| formula | system | method | remark | result |
|---|---|---|---|---|
| attack of H₃PO₄(aq) that breaks the Si–N bond of Si(NH₂)₃-NH₂ (a cluster representing silicon nitride) | no added explicit waters, c(etchant) = 1 mol dm⁻³, via an associative pathway | LC-ωPBE-D3(BJ)/SMD//B3LYP-D4 | this method missed its lab check; the change with temperature is unreliable; ωB97M-V's Si-N barriers are far below those from measured etch rates | log10 of the per-bond transition state theory rate in s⁻¹ at 80 °C in 1 M etchant 7.2; log10 of the per-bond transition state theory rate in s⁻¹ at 160 °C in 1 M etchant 8.7 |
| aq. HO₂⁻ oxidation of GeH(SiH₃)(OH)-SiH₃ (Ge-Si bond, cluster model for SiGe) | stepwise oxidation mechanism, 3 additional explicit waters, etchant concentration 1 mol/L | ωB97M-V/C-PCM//B3LYP-D4 | this method missed its lab check; the change with temperature is unreliable; ωB97M-V's barriers for Ge and SiGe are far above those from measured etch rates | log10 of the per-bond transition state theory rate in s⁻¹ at 80 °C in 1 M etchant 6.9 |
| HF-assisted hydrolysis of the Si-O bond of Si(OH)₃-OH in aqueous solution | 3 additional explicit H₂O, etchant at 1 mol L⁻¹, associative reaction path | ωB97M-V/C-PCM//B3LYP-D4 | this method missed its lab check; the change with temperature is unreliable | log10 of the per-bond transition state theory rate in s⁻¹ at 80 °C in 1 M etchant -1.6 |
| aqueous cleavage of the Si-O bond of Si(OH)-O at a corner of the cube Si8O12, whose other corners bear H (a cluster model of SiO2) by water (helped by H3PO4) | 3 additional explicit H₂O, etchant at 1 mol L⁻¹, associative reaction path | r2SCAN-D4/SMD//B3LYP-D4 | this method missed its lab check; the change with temperature is unreliable | log10 of the per-bond transition state theory rate in s⁻¹ at 80 °C in 1 M etchant -1.5; log10 of the per-bond transition state theory rate in s⁻¹ at 160 °C in 1 M etchant -0.9 |